At the r2SCAN on HSE06 geometries level, a hydrogen–yttrium defect pair (H_{i}–Y_{Ge}) in hexagonal germanium oxide (charge +1, spin 1/2, about C1 symmetry, nucleus: O with 1 Ge at 1.79 Å and 1 Y at 3.03 Å, with the most spin) (remark: a lower, rearranged state exists; in a test radical the isotropic part was over 25% off the all-electron value) shows an isotropic ¹⁷O hyperfine coupling a of -93.7 MHz and an axial ¹⁷O hyperfine coupling b (A∥ = a + 2b) of -134 MHz. At the DD-PBE0 on HSE06 geometries level, an yttrium–yttrium defect pair (Y_{Zr}–Y_{Zr}) in m-zirconium oxide (charge -1, spin 1/2, about C1 symmetry, nucleus: O with 2 Zr at 2.02 to 2.05 Å and 1 Y at 2.28 Å, 2.81 Å from the atom with the most spin) (remark: this charge is never the stable one) shows an isotropic ¹⁷O hyperfine coupling a of -2.33 MHz, an axial ¹⁷O hyperfine coupling b (A∥ = a + 2b) of -4.11 MHz, a quadrupole coupling eQVzz/h of ¹⁷O of 1.12 MHz and a net spin on the atom (in its Voronoi cell) of 0.022 electrons. According to DD-PBE0 on HSE06 geometries, Au on Ti's site in tetragonal SrTiO3 (I4/mcm) (charge 0, spin 1/2, about C1 symmetry, nucleus: O with 1 Ti at 1.83 Å, 1 Au at 2.15 Å and 3 Sr at 2.56 to 2.80 Å, 2.15 Å from the atom with the most spin) (remark: this charge is never the stable one; some of the distortion may be the host's own) has an isotropic ¹⁷O hyperfine coupling a of -110 MHz, an axial ¹⁷O hyperfine coupling b (A∥ = a + 2b) of -27.4 MHz, a quadrupole coupling eQVzz/h of ¹⁷O of -4.13 MHz and a net spin on the atom (in its Voronoi cell) of 0.170 electrons. According to r2SCAN on HSE06 geometries, a hydrogen–titanium defect pair (H_{i}–Ti_{Hf}) in hafnon (hafnium orthosilicate) (charge 0, spin 1/2, about C1 symmetry, nucleus: O with 1 Si at 1.61 Å, 1 Ti at 2.03 Å and 1 Hf at 2.20 Å, 2.03 Å from the atom with the most spin) (remark: in a test radical the isotropic part was over 25% off the all-electron value) has an isotropic ¹⁷O hyperfine coupling a of 3.13 MHz and an axial ¹⁷O hyperfine coupling b (A∥ = a + 2b) of -2.63 MHz. At the DD-PBE0 on HSE06 geometries level, a vacancy–magnesium defect pair (V_{O}–Mg_{Al}) in theta-aluminium oxide (charge 0, spin 1/2, on the O site with 3 Al at a mean 1.83 Å and the Al site with 6 O at a mean 1.93 Å, about C1 symmetry, nucleus: O with 3 Al at 1.74 to 1.89 Å, 1.74 Å from the atom with the most spin, the lower in isotropic coupling's size of 2 such) (remark: this charge is never the stable one) shows an isotropic ¹⁷O hyperfine coupling a of -31.7 MHz, an axial ¹⁷O hyperfine coupling b (A∥ = a + 2b) of -6.18 MHz, a quadrupole coupling eQVzz/h of ¹⁷O of 4.07 MHz and a net spin on the atom (in its Voronoi cell) of 0.038 electrons. According to HSE06, F on O's site next to La on Hf's site in HfO2 (Pca21) (charge +1, spin 1/2, on the O site with 3 Hf at a mean 2.10 Å, about C1 symmetry, nucleus: O with 1 O at 2.07 Å and 4 Hf at 2.19 to 2.33 Å, 2.07 Å from the atom with the most spin) (remark: a lower, rearranged state exists; the electron may be partly the host's own) has an isotropic ¹⁷O hyperfine coupling a of -72.1 MHz, an axial ¹⁷O hyperfine coupling b (A∥ = a + 2b) of -66.2 MHz, a quadrupole coupling eQVzz/h of ¹⁷O of -6.43 MHz, a field-gradient asymmetry η of 0.26, a net spin on the atom (in its Voronoi cell) of 0.402 electrons and a net s spin on the atom (in its PAW sphere) of 0.011 electrons. According to r2SCAN on HSE06 geometries, a vacancy–phosphorus defect pair (V_{O}–P_{Si}) in zirconium orthosilicate (ZrSiO4) (I41/amd, tetragonal) (charge 0, spin 1/2, about Cs symmetry, nucleus: O with 1 P at 1.63 Å and 2 Zr at 2.16 to 2.25 Å, 4.31 Å from the atom with the most spin, mean of 2 alike) (remark: in a test radical the isotropic part was over 25% off the all-electron value) has an isotropic ¹⁷O hyperfine coupling a of -31.2 MHz and an axial ¹⁷O hyperfine coupling b (A∥ = a + 2b) of -3.47 MHz. At the r2SCAN on HSE06 geometries level, Os on Si's site in alpha-quartz SiO2 (P3221) (charge +2, spin 1, about C2 symmetry, nucleus: O with 1 Si at 1.74 Å and 1 Os at 1.78 Å, 1.78 Å from the atom with the most spin, mean of 2 alike) (remark: the ground state is unsure; in a test radical the isotropic part was over 25% off the all-electron value) shows an isotropic ¹⁷O hyperfine coupling a of -18.5 MHz and an axial ¹⁷O hyperfine coupling b (A∥ = a + 2b) of 10.5 MHz. According to HSE06, magnesium-site rhodium in magnesia (MgO) (charge +2, spin 1/2, about D4h symmetry, nucleus: O with 1 Rh at 2.04 Å and 5 Mg at 2.13 to 2.22 Å, 2.04 Å from the atom with the most spin, mean of 2 alike) has an isotropic ¹⁷O hyperfine coupling a of -0.63 MHz, an axial ¹⁷O hyperfine coupling b (A∥ = a + 2b) of 1.01 MHz, a quadrupole coupling eQVzz/h of ¹⁷O of -6.07 MHz, a field-gradient asymmetry η of 0.00, a net spin on the atom (in its Voronoi cell) of -0.011 electrons and a net p spin on the atom (in its PAW sphere) of -0.010 electrons. According to r2SCAN on HSE06 geometries, an indium–aluminum defect pair (In_{Sn}–Al_{Sn}) in rutile stannic oxide (P42/mnm, tetragonal) (charge -1, spin 1/2, about Cs symmetry, nucleus: O with 1 Al at 1.95 Å and 2 Sn at 2.05 to 2.06 Å, 2.68 Å from the atom with the most spin, mean of 2 alike) (remark: in a test radical the isotropic part was over 25% off the all-electron value) has an isotropic ¹⁷O hyperfine coupling a of -6.55 MHz and an axial ¹⁷O hyperfine coupling b (A∥ = a + 2b) of -8.39 MHz. According to DD-PBE0 on HSE06 geometries, a chlorine–carbon defect pair (Cl_{O}–C_{O}) in beta-gallia (charge 0, spin 1/2, on the O site with 3 Ga at a mean 1.91 Å and the O site with 4 Ga at a mean 2.01 Å, about Cs symmetry, nucleus: O with 3 Ga at 1.83 to 1.96 Å, 2.85 Å from the atom with the most spin, mean of 2 alike) (remark: this charge is never the stable one) has an isotropic ¹⁷O hyperfine coupling a of -18.9 MHz, an axial ¹⁷O hyperfine coupling b (A∥ = a + 2b) of -4.22 MHz, a quadrupole coupling eQVzz/h of ¹⁷O of 6.50 MHz and a net spin on the atom (in its Voronoi cell) of 0.026 electrons. At the HSE06 level, titanium-site osmium in rutile (titania) (charge 0, spin 1, about D2h symmetry, nucleus: O with 1 Os at 1.95 Å and 2 Ti at 2.00 Å, 1.95 Å from the atom with the most spin, mean of 2 alike) shows an isotropic ¹⁷O hyperfine coupling a of -0.04 MHz, an axial ¹⁷O hyperfine coupling b (A∥ = a + 2b) of 4.26 MHz, a quadrupole coupling eQVzz/h of ¹⁷O of -3.44 MHz, a field-gradient asymmetry η of 0.62, a net spin on the atom (in its Voronoi cell) of 0.113 electrons and a net p spin on the atom (in its PAW sphere) of 0.063 electrons. According to HSE06, a titanium–aluminum defect pair (Ti_{Hf}–Al_{Hf}) in hafnium zirconate (HfZrO4) (Pc, monoclinic) (polar orthorhombic phase, Hf and Zr in alternate (001) planes, charge -2, spin 1/2, about C1 symmetry, nucleus: O with 1 Ti at 2.07 Å, 1 Zr at 2.10 Å and 1 Hf at 2.13 Å, 2.07 Å from the atom with the most spin) has an isotropic ¹⁷O hyperfine coupling a of 4.03 MHz, an axial ¹⁷O hyperfine coupling b (A∥ = a + 2b) of -2.12 MHz, a quadrupole coupling eQVzz/h of ¹⁷O of 1.86 MHz, a field-gradient asymmetry η of 0.25, a net spin on the atom (in its Voronoi cell) of 0.017 electrons and a net s spin on the atom (in its PAW sphere) of -0.001 electrons. At the DD-PBE0 on HSE06 geometries level, N on O's site next to Y on La's site in hexagonal La2O3 (P-3m1) (charge 0, spin 1/2, on the O site with 6 La at a mean 2.73 Å, about Cs symmetry, nucleus: O with 4 La at 2.36 to 2.40 Å, 3.1 Å from the atom with the most spin) shows an isotropic ¹⁷O hyperfine coupling a of -1.24 MHz, an axial ¹⁷O hyperfine coupling b (A∥ = a + 2b) of -1.72 MHz, a quadrupole coupling eQVzz/h of ¹⁷O of -0.20 MHz and a net spin on the atom (in its Voronoi cell) of 0.011 electrons.